First-principles data

## WMn5 (space group F-43m)
DFT-r2SCAN results
lightness (L*): 83
color coordinate a*: 0.00
b* value: 2
C* value in CIELAB color space: 2

## Cu4Hf2ScGe4 (space group #71)
DFT-r2SCAN results
lightness (L*): 76
color coordinate a*: -1
b* value: 0.00
C* value in CIELAB color space: 1